DFT (r2SCAN) predicts that Sc$_2$Rh$_3$Si$_5$ in Ibam, orthorhombic has a resistivity–mean free path product along the worst axis of 35.8 ×10⁻¹⁶ Ω m².
r²SCAN+rVV10 gives Ca$_2$LaInTe$_4$ in P2/m, monoclinic a C$_{11}$ of 66.5 GPa, a C$_{12}$ of 18.9 GPa, a C$_{13}$ of 32.3 GPa, a C$_{22}$ of 64.9 GPa, a C$_{23}$ of 28.8 GPa and a C$_{33}$ of 59.4 GPa.
r²SCAN+rVV10 predicts that C$_{15}$H$_{13}$HgNOS$_2$ in Cc, monoclinic has an avg. Bader vol. (N) of 13.7 Å^3, an avg. Bader vol. (H) of 6.4 Å^3, an avg. Bader vol. (Hg) of 25.9 Å^3, an avg. Bader vol. (C) of 10.6 Å^3, an avg. Bader vol. (O) of 17.7 Å^3 and an avg. Bader vol. (S) of 24.4 Å^3.
DFT (r2SCAN) gives CoGa2 in Fddd an atomic volume of 14 Å3/atom.
DFT (r2SCAN) predicts that Rh$_5$In$_2$As in Pbam, orthorhombic has a ΔE$_f$ of -0.4 eV atom⁻¹.
DFT (r2SCAN) gives Ag$_2$SbAsS$_4$ in Imma, orthorhombic a ratio of bulk modulus to shear modulus of 3.12, a speed of longitudinal sound waves of 4.39 km s⁻¹, a v$_t$ of 2.08 km s⁻¹, an average elastic wave velocity v$_m$ of 2.34 km s⁻¹, a characteristic Debye temperature Θ of 256 K and a κ$_{ph}$,min of 0.64 W m-1 K-1.
DFT (r2SCAN) gives Ca$_7$In$_3$O$_2$ in Cmmm, orthorhombic a ⟨q$_{Bader}$⟩(Ca) of 1.32 e, a ⟨q$_{Bader}$⟩(In) of -2.04 e and a ⟨q$_{Bader}$⟩(O) of -1.58 e.
hybrid DFT (HSE06) predicts that CeHBrCl in P$\bar{6}$m2, hexagonal has a computed lowest direct bandgap of 4.10 eV.
DFT (r2SCAN) gives BaLaAlO$_4$ in P2$_1$/m, monoclinic an unsigned quadrupole coupling constant (QCC) of La of 61.7 MHz, a highest-frequency La NQR line of 12.2 MHz, an electric field gradient V$_{zz}$ at Al of -1.10 ×10²¹ V/m², an aluminum electric field gradient (EFG) asymmetry parameter of 0.46, an unsigned quadrupole coupling constant (QCC) of Al of 3.89 MHz and a highest-frequency Al NQR line of 1.13 MHz.
DFT (r2SCAN) predicts that Nb3V2B6 in Cmmm has an atomic volume of 10 Å3/atom.
hybrid DFT (HSE06) predicts that BaLa$_2$MnSe$_5$ in I4/mcm, tetragonal has a computed VBM–CBM gap of 1.7 eV.
DFT (r2SCAN) predicts that Mn$_5$Sb$_4$ in P$\bar{6}$m2, hexagonal has a ΔE$_f$ of -0.1 eV atom⁻¹.
DFT (r2SCAN) predicts that Sr2Pd2ZnAl in Ibam has an avg. Bader vol. (Sr) of 22.3 Å^3, an avg. Bader vol. (Pd) of 36.4 Å^3, an avg. Bader vol. (Zn) of 16.7 Å^3 and an avg. Bader vol. (Al) of 10.2 Å^3.
r²SCAN+rVV10 gives TlLaTeS in R$\bar{3}$m, rhombohedral a computed minimum vertical band gap in the presence of SOC of 1.57 eV.
r²SCAN+rVV10 gives C$_{16}$H$_6$O$_{10}$Ti$_2$ in I4$_1$22, tetragonal an electric field gradient V$_{zz}$ at Ti of -6.25 ×10²¹ V/m², a titanium electric field gradient (EFG) asymmetry parameter of 0.20, an unsigned quadrupole coupling constant (QCC) of Ti of 37.3 MHz and a highest-frequency Ti NQR line of 7.97 MHz.
DFT (r2SCAN) predicts that FeNi$_5$ in Cmmm, orthorhombic has an avg. Bader vol. (Fe) of 10.0 Å^3 and an avg. Bader vol. (Ni) of 10.9 Å^3.